DD-r2SCANH with spin-orbit coupling gives Al1 Cu1 N4 Si2 in Pc a theoretical band gap of 4.4 eV.
GW (G0W0 from r2SCAN) gives N2 Na2 Ti1 in C2/c a theoretical band gap of 3.3 eV.
HSE06 predicts that Li2 Mg1 O4 Zr1 in Imm2 has a theoretical band gap of 4.8 eV.
an optimally tuned hybrid with spin-orbit coupling gives Ag1 Ca1 Hg2 O6 Sr1 Y1 in P21/m a theoretical band gap of 3.6 eV.
As measured, SnS (Pnma) has a band gap of 1.1 eV. HSE06 gives orthorhombic SnS in Pnma a theoretical band gap of 1.2 eV.
HSE06 predicts that Co1 Ga2 Nb9 O48 Sc9 Ta3 in P1 has a theoretical band gap of 3.2 eV.
HSE06+D3 predicts that In1 O3 Sc1 in R-3 has a theoretical band gap of 5.1 eV.
r2SCANh gives O32 Ti15 W1 in Fmmm a theoretical band gap of 0.2 eV.
HSE06 predicts that Zn(OH)Cl in Pbca has a theoretical band gap of 5.4 eV.
HSE06 predicts that B1 H1 P1 in Cm has a theoretical band gap of 2.9 eV.
HSE06 gives Ca18HfSn11O42 in P1 a theoretical band gap of 4.6 eV.
HSE06 predicts that Au1 Na3 O2 in P42/mnm has a theoretical band gap of 3.0 eV.